DFT results

- S4 Ta1 W1, two-dimensional (2D) nanosheet: GGA-PBE work function 5.8 eV
- ordered W$_{0.75}$Mo$_{0.25}$S$_{2}$ (Imm2), uniaxial strain ∥ [100]: -2%: optB88-vdW volume 18 Å³ per atom
- CaMgNH (I41md): PBE+D3(BJ) (remark: doubtful) hole mass (harmonic mean over directions) 1.133 m_e
- Ag1 As1 Hg1 S3 (Cc), +1% equibiaxial strain in (001), other strain components zero: PBE+D3(BJ) mean electron mass 0.49 electron masses
- low-temperature Ni$_{3}$Sn$_{2}$, +2% equibiaxial strain in (001), other strain components zero: GGA-PBEsol density of states within about 0.4 eV of the Fermi level 0.574 states/eV per atom, energy relative to the unstrained cell 12.39 meV/atom, mean in-plane stress, positive in tension 6.362 GPa
- BiSbTe3 (R3m): r²SCAN+rVV10 calculated smallest direct gap 0.232 eV
- Ag1 Au2 In1 (P$\bar{6}$m2): PET-OMat-S (machine-learned potential) elastic constant C44 22.25 GPa, Poisson's ratio (Hill average) 0.413
- Pd1 Ti2 (I4/mmm), in the Hf$_{2}$Pd lattice: GGA-PBE resistivity times mean free path, ρλ (in the basal plane) 12.35 10⁻¹⁶ Ω m², resistivity times mean free path, ρλ (along c) 13.26 10⁻¹⁶ Ω m²
- O2 Ta1, two-dimensional (2D) nanosheet: PET-OMat-S (machine-learned potential) (remark: without LO-TO splitting) top optical phonon 542 cm⁻¹
- C1 N2 Ta2 W1 (Amm2), uniaxial strain ∥ [010]: +3%: WC density of states within about 0.2 eV of the Fermi level 0.158 states/eV per atom
- Cd3Pb3Se2Te4 (P3m1), on the lattice of Cd3Hg3Se2Te4: PBE+D3(BJ) calculated smallest direct gap 0.262 eV
- Bi1 Ca1 Sr1 (I4/mmm): GGA-PBE lowest optical phonon at the zone centre (negative if imaginary) 46.48 cm⁻¹
- Sn3GeSi2N8 (Pm), +1.5% biaxial strain in the (100) plane: r2SCAN meta-GGA mean electron mass 0.25 electron masses
- As1 Ga4 N3 (P3m1), uniaxial strain ∥ [1$\bar{1}$00]: -1.5%: DFT-LDA mean transverse strain 0.345 %
- Mo3 Re1 S8 (P$\bar{6}$m2), biaxial ε$_{∥}$ = +3%, (0001) plane: PBE+D3(BJ) largest spin moment on one atom 0.325 μB, energy relative to the unstrained cell 18.05 meV/atom, mean in-plane stress, positive in tension 5.566 GPa
- Al2 Ce2 Ge1 Si1 (Imm2), uniaxial strain ∥ [001]: +2%: GGA-PBE spin polarisation near the Fermi level 78.31 %, largest spin moment on one atom 0.715 μB, energy relative to the unstrained cell 3.178 meV/atom, uniaxial stress, positive in tension 2.303 GPa